- bare Ru(0001) versus β-Si3N4(0001) with 6.0 OH and 6.0 NH per nm², initial uptake of tricarbonyl(trimethylenemethane)ruthenium after the inhibitor (dimethylamino)trimethylsilane (100 Pa; a full layer wherever it stays), precursor at 10 Pa: transition-state theory on r²SCAN+rVV10 (no better than guessing on published processes) (remark: this method missed its lab check on sticking probabilities; first steps on ideal surfaces, not a film's selectivity; the limits are for a further step that takes 1 s or no time; the slab has a lower form; this approach missed its lab check on selectivity; uptake on Ru(0001) is rough; uptake on hydroxylated Si3N4 is rough) lower limit of log10 of the uptake rate on Ru(0001) over that on hydroxylated Si3N4 (150 °C) 10.8, lower limit of log10 of the uptake rate on Ru(0001) over that on hydroxylated Si3N4 (250 °C) 8.6, lower limit of log10 of the uptake rate on Ru(0001) over that on hydroxylated Si3N4 (350 °C) 7.1, upper limit of log10 of the uptake rate on Ru(0001) over that on hydroxylated Si3N4 (150 °C) 20.0, upper limit of log10 of the uptake rate on Ru(0001) over that on hydroxylated Si3N4 (250 °C) 15.9, upper limit of log10 of the uptake rate on Ru(0001) over that on hydroxylated Si3N4 (350 °C) 13.1